Task: estimate the a mean-field microkinetic model on r2SCAN+rVV10//rev-vdW-DF2 (worse than guessing on published processes) result for thermal ALD of Ru on Ru(0001) from Ru(cymene)(chd), then NH3, then H2 (doses: 10 Pa for 2 s then 100 Pa for 10 s then 100 Pa for 10 s, with 5 s purges, chd: 1,3-cyclohexadiene, cymene: p-cymene) (remark: this model missed its lab check; the model has no sink for the precursor's carbon, so any that stays limits growth; no growth of Ru, with solid C favoured; that may be false, as this functional puts deposition too far uphill; not yet steady).
Answer: net Ru growth per cycle (100 °C) 0.085 atoms/nm²

Q: What does rev-vdW-DF2 give for the reaction SiClI* → SiI* + Cl* on Si-terminated ZrSi2(021) (axes c < a < b) (remark: this method missed its lab check; the saddle is mainly another motion than the bond's breaking)?
A: The activation barrier from the adsorbed reactant is 0.22 eV.